We ran SCAN+rVV10 on a neutral O vacancy (site 1 of 4) in LaNbO4 (P21) (24-atom cell, from the pure elements) (remark: doubtful: it includes the strain energy of another functional's geometry) and found that its formation energy is 6.1 eV.
When a neutral native Ga interstitial in In2Ga4N5As (P3) (36-atom host supercell, chemical potentials taken from the elemental phases) is calculated with DFT (PBEsol), the formation energy is 5.3 eV.
When neutral Pt on the Ni site in CoPtNiSi3 (R3m) (24-atom host supercell, chemical potentials taken from the elemental phases) is calculated with hybrid DFT (HSE06) (remark: doubtful: it includes the strain energy of another functional's geometry), the formation energy is -0.3 eV.
We ran DFT-LDA on a neutral Ge-on-Sn antisite in Sn2Ge3 (I41) (30-atom cell, Sn-rich) (remark: doubtful: it includes the strain energy of another functional's geometry) and found that its formation energy is 0.1 eV.
We ran SCAN+rVV10 on neutral P on the Al site (site 1 of 2) in Ga2Al4P3Sb3 (P-4m2) (24-atom host supercell, chemical potentials taken from the elemental phases) (remark: doubtful: it includes the strain energy of another functional's geometry) and found that its formation energy is 2.4 eV.
When neutral Co on the Ni site in MgCoNi2C (P4/mmm) (30-atom host supercell, chemical potentials taken from the elemental phases) is calculated with DFT (r2SCAN), the formation energy is 0.4 eV.
We ran PET-OMAD-S (machine-learned potential) on a neutral Ti vacancy (site 4 of 5) in Ti12PtIn3 (P4/mmm) (32-atom cell, from the pure elements) and found that its formation energy is 1.5 eV.
We ran DFT (PBEsol) on neutral Sb on the Br site in Ca3SbBr3 (Pm-3m) (28-atom host supercell, chemical potentials taken from the elemental phases) and found that its formation energy is 4.3 eV.
We ran PET-MAD-S 1.6 (machine-learned potential) on neutral Te on the Se site in a sheet of ordered InTe0.5Se0.5 (36-atom host supercell, chemical potentials taken from the elemental phases) and found that its formation energy is 0.3 eV.
We ran DFT (r2SCAN) on a neutral vacant Nb site in a sheet of TaNbAgS4 (28-atom host supercell, chemical potentials taken from the elemental phases) and found that its formation energy is 4.9 eV.
We ran DFT (PBEsol) on a neutral vacant O site in cuprous chromite (Cmcm) (32-atom host supercell, chemical potentials taken from the elemental phases) and found that its formation energy is 4.5 eV.
We ran DFT (PBEsol) on a neutral vacant As site (site 1 of 6) in In2Al5As6Sb (Cm) (42-atom host supercell, chemical potentials taken from the elemental phases) and found that its formation energy is 3.9 eV.
We ran vdW-DF on neutral interstitial C in RhCo3 (P63/mmc) (supercell of 24 atoms, under cobalt-rich conditions) (remark: doubtful: it includes the strain energy of another functional's geometry) and found that its formation energy is 1.3 eV.
When a neutral vacant Ge site (site 4 of 7) in Sn5Si2Ge7 (R3m) (42-atom host supercell, chemical potentials taken from the elemental phases) is calculated with hybrid DFT (HSE06) (remark: doubtful: it includes the strain energy of another functional's geometry), the formation energy is 1.6 eV.
We ran AM05 on neutral La on the Ba site in Ba2LaTaO6 (R-3) (30-atom host supercell, chemical potentials taken from the elemental phases) and found that its formation energy is 0.9 eV.
When a neutral S vacancy (site 4 of 4) in Y5S7 (C2/m) (36-atom cell, S-rich) is calculated with hybrid DFT (HSE06) (remark: doubtful: it includes the strain energy of another functional's geometry), the formation energy is 4.7 eV.
We ran DFT (PBEsol) on neutral Pd on the Y site (site 1 of 2) in Y3RhPd2InSn2 (Cm) (27-atom host supercell, chemical potentials taken from the elemental phases) and found that its formation energy is 2.3 eV.
When a neutral vacant Np site in neptunium diboride (P6/mmm) (supercell of 24 atoms, under boron-rich conditions) is calculated with hybrid DFT (HSE06) (remark: doubtful: it includes the strain energy of another functional's geometry), the formation energy is 2.7 eV.
When neutral interstitial C in YPt2Ge2 (P4/nmm) (30-atom host supercell, chemical potentials taken from the elemental phases) is calculated with optB88-vdW (remark: doubtful: it includes the strain energy of another functional's geometry), the formation energy is 2.7 eV.
We ran DFT (r2SCAN) on a neutral monovacancy (site 1 of 2) in germanium (P42/mnm) (48-atom host supercell, chemical potentials taken from the elemental phases) (remark: doubtful) and found that its formation energy is 3.5 eV.
When a neutral Ga-on-In antisite in In2Ga6As3Sb5 (Fmm2) (32-atom cell, from the pure elements) is calculated with hybrid DFT (HSE06) (remark: doubtful: it includes the strain energy of another functional's geometry), the formation energy is -0.1 eV.
When a neutral vacant Sc site in Sc2MoO6 (P42/mnm) (36-atom host supercell, chemical potentials taken from the elemental phases) is calculated with DFT (PBEsol), the formation energy is 13.0 eV.
When a neutral vacant Sb site in B4P2AsSb (R3m) (72-atom host supercell, chemical potentials taken from the elemental phases) is calculated with mBEEF (remark: doubtful: it includes the strain energy of another functional's geometry), the formation energy is 3.2 eV.
We ran PET-MAD-S 1.6 (machine-learned potential) on neutral Pd on the La site in La2Ir3PdAl4 (P-4m2) (40-atom host supercell, chemical potentials taken from the elemental phases) and found that its formation energy is 3.0 eV.
We ran DFT (PBEsol) on a neutral Li vacancy (site 1 of 3) in Li3LaAt6 (C2) (30-atom cell, from the pure elements) and found that its formation energy is 2.9 eV.
We ran r²SCAN+rVV10 on a neutral vacant Se site in TeSe2 (C2) (supercell of 24 atoms, under tellurium-rich conditions) (remark: doubtful: it includes the strain energy of another functional's geometry) and found that its formation energy is 1.1 eV.
We ran rVV10 on a neutral Sn interstitial in NbSnPtS6 (P3m1) (36-atom cell, from the pure elements) and found that its formation energy is 0.6 eV.
When a neutral vacant Mn site (next to 4 As and 4 Mn) in Mn2FeAs (F-43m) (32-atom host supercell, chemical potentials taken from the elemental phases) is calculated with DFT (PBEsol) (remark: doubtful), the formation energy is 0.1 eV.
When a neutral native La interstitial in LaPt3Sn (P4mm) (30-atom host supercell, chemical potentials taken from the elemental phases) is calculated with hybrid DFT (HSE06) (remark: doubtful: it includes the strain energy of another functional's geometry), the formation energy is -0.7 eV.
We ran DFT (PBEsol) on a neutral V vacancy in YV2Al4 (I4/mmm) (28-atom cell, from the pure elements) (remark: doubtful) and found that its formation energy is 2.6 eV.
When a neutral vacant Te site in Cu3SiTe4 (I-42m) (32-atom host supercell, chemical potentials taken from the elemental phases) is calculated with PBEsol+D3(BJ) (remark: doubtful: it includes the strain energy of another functional's geometry), the formation energy is 2.6 eV.
When neutral interstitial H in HfTaC2 (R-3m) (28-atom host supercell, chemical potentials taken from the elemental phases) is calculated with DFT (PBEsol), the formation energy is 1.5 eV.